Simulation summary

Task: estimate the DD-r2SCAN result for Ag on Zn's site in zinc-blende ZnS (space group F-43m) (net spin 1 μB at charge 0 and 0 μB at charge -1) (remark: from an extrapolated curve; such barriers missed their lab check, and real ones can be far lower).
Answer: classical capture barrier from the configuration-coordinate curves (hole capture at charge -1) 0.41 eV

Q: What does r2SCAN+rVV10//rev-vdW-DF2 give for SiHCl3* dissociation into SiHCl2* and Cl* on Si-terminated TaSi2(10-12) with 6.5 preadsorbed I atoms per nm² (1.53 nm² cell) (remark: not checked against measurements; the surface itself rearranges; an adsorbed state may be short-lived; the layer rearranges into a higher form than its reference, and a lower one may exist; the search may have missed a lower arrangement of the layer)?
A: The reaction energy (each species adsorbed separately) is 1.03 eV.